DFT results

When a neutral Ti monovacancy (12-fold site) in Ti6BP2 [P-62m] (cell size N_atoms = 27) is calculated with DFT-PBEsol, the average DOS within approximately ±0.4 eV of the Fermi level is 0.675 states/eV per atom.
We ran DFT-r2SCAN on Mn on the Si site in 1T-SiTe2 (site fraction 1/9) (remark: doubtful) and found that its average DOS within approximately ±0.4 eV of the Fermi level is 0.325 states/eV per atom and its net spin magnetization integrated over the cell is 2.643 Bohr magnetons.
We ran DFT-HSE06 on Ti on the Al site (site 1 of 3) in WAl5 [P6322] (site fraction 1/40) and found that its average DOS within approximately ±0.4 eV of the Fermi level is 0.187 states/eV per atom.
When Ni2CuAgInSn [Amm2] is calculated with DFT-PBEsol, the average DOS within approximately ±0.4 eV of the Fermi level is 0.482 states/eV per atom and the alloy formation enthalpy from the Amm2 parent compounds Ni2CuAgIn2 and Ni2CuAgSn2 is -19.49 meV atom⁻¹.
When a neutral Nb monovacancy in Nb2WMo [P4/mmm] (cell size N_atoms = 32) is calculated with rev-vdW-DF2, the average DOS within approximately ±0.4 eV of the Fermi level is 0.755 states/eV per atom.
When a neutral Au monovacancy (12-fold site) in CaAu6Ge2 [P4/mmm] (cell size N_atoms = 36) is calculated with DFT-r2SCAN, the average DOS within approximately ±0.4 eV of the Fermi level is 0.288 states/eV per atom.
When C on the O site (next to 2 Cu and 1 Mo) in CuMoO4-III (site fraction 1/16) is calculated with LDA+U (remark: not the ground state), the average DOS within approximately ±0.4 eV of the Fermi level is 0.173 states/eV per atom, the near-EF spin polarization is -17.66 %, the net spin magnetization integrated over the cell is 1.892 Bohr magnetons and the maximum local spin moment is 0.659 Bohr magnetons.
We ran DFT-PBEsol on Au on the Ru site in RuRh2Ga3 [P-3m1] (25% Au substitution) and found that its average DOS within approximately ±0.4 eV of the Fermi level is 0.339 states/eV per atom.
When V2WSi6 [C222] is calculated with rev-vdW-DF2, the average DOS within approximately ±0.4 eV of the Fermi level is 0.407 states/eV per atom.
We ran DFT-PBEsol on Os on the Fe site (site 3 of 6) in Fe15GaAl4 [P4/mmm] (6.67% Os substitution) and found that its average DOS within approximately ±0.4 eV of the Fermi level is 0.770 states/eV per atom, its near-EF spin polarization is -25.98 %, its net spin magnetization integrated over the cell is 32.1 Bohr magnetons and its maximum local spin moment is 2.359 Bohr magnetons.
We ran DFT-r2SCAN on Ag3CuCo2Sn2 [R-3m] and found that its average DOS within approximately ±0.4 eV of the Fermi level is 0.424 states/eV per atom.
When Mg2Rh2Al [P4/mbm] is calculated with HISS, the average DOS within approximately ±0.4 eV of the Fermi level is 0.198 states/eV per atom.
We ran vdW-DF on Cs on the Ba site (site 1 of 2) in NaBa3Ru2O9 [P-3m1] (site fraction 1/6) and found that its average DOS within approximately ±0.4 eV of the Fermi level is 0.627 states/eV per atom.
When Si on the Ga site (next to 6 Mg and 3 Sc) in MgScGa [P31m] (site fraction 1/9) is calculated with DFT-HSE06, the average DOS within approximately ±0.4 eV of the Fermi level is 0.375 states/eV per atom.
We ran rev-vdW-DF2 on Ga on the Ge site in IrGe2 [Fm-3m] (site fraction 1/16) and found that its average DOS within approximately ±0.4 eV of the Fermi level is 0.466 states/eV per atom.
When Mn3Fe2Si3 [P63/mcm] is calculated with DFT-HSE06, the average DOS within approximately ±0.4 eV of the Fermi level is 0.273 states/eV per atom, the near-EF spin polarization is -23.82 % and the maximum local spin moment is 3.338 Bohr magnetons.
When Bi substituting for Ge in Si3C2Ge [P2] (1 in 4) is calculated with optB88-vdW, the average DOS within approximately ±0.4 eV of the Fermi level is 0.084 states/eV per atom.
When Sc6GeTe5 [C2/m] is calculated with HISS, the average DOS within approximately ±0.4 eV of the Fermi level is 0.422 states/eV per atom.
We ran DFT-PBEsol on Ag on the Ru site in VRuCoNi [Pmmm] (25% Ag substitution) and found that its average DOS within approximately ±0.4 eV of the Fermi level is 0.885 states/eV per atom, its near-EF spin polarization is -8.86 %, its net spin magnetization integrated over the cell is 2.143 Bohr magnetons and its maximum local spin moment is 0.571 Bohr magnetons.
We ran HSE12s on a neutral Si monovacancy in GdAl2Si2 [P-3m1] (cell size N_atoms = 30) and found that its average DOS within approximately ±0.4 eV of the Fermi level is 0.303 states/eV per atom, its near-EF spin polarization is 8.16 %, its net spin magnetization integrated over the cell is 43.6 Bohr magnetons and its maximum local spin moment is 7.164 Bohr magnetons.
We ran DFT-HSE06 on Sc12In3Sn [P4/mmm] (remark: doubtful: the average over energy may be far from the value at the Fermi level itself, and can even change the other way) and found that its average DOS within approximately ±0.4 eV of the Fermi level is 1.268 states/eV per atom.
When In substituting for Ge (next to 1 Ge and 4 Rh) in Y2IrRh3Ge4 [C222] (1 in 12) is calculated with optB88-vdW, the average DOS within approximately ±0.4 eV of the Fermi level is 0.462 states/eV per atom.
When Nb on the Ta site in ScTaFe4 [F-43m] (site fraction 1/4) is calculated with DFT-HSE06, the average DOS within approximately ±0.4 eV of the Fermi level is 0.320 states/eV per atom, the near-EF spin polarization is 52.57 %, the net spin magnetization integrated over the cell is 32.27 Bohr magnetons and the maximum local spin moment is 2.938 Bohr magnetons.
We ran DFT-PBEsol on Nb2PtAl3 [R-3m] and found that its average DOS within approximately ±0.4 eV of the Fermi level is 0.516 states/eV per atom, its Hill-averaged shear modulus GH is 113.5 GPa, its Hill-averaged Young's modulus is 281.4 GPa, its elastic stiffness constant C11 is 316.3 GPa, its elastic stiffness constant C12 is 85.30 GPa and its elastic stiffness constant C13 is 115.9 GPa.